DFT results

Crystal, Case, Theory, Remark, Shortest Ti–Al interatomic distance involving the solute [Å], Q_Bader(Ti solute) [e], V_Voronoi of the Ti solute [Å3]
Ti at the fcc Al Σ5 (310)[001] symmetric tilt GB, "site of lowest segregation energy, one solute atom per 1.01 nm²", r²SCAN, may depend on the cell's size, 2.73, 0.91, 15.7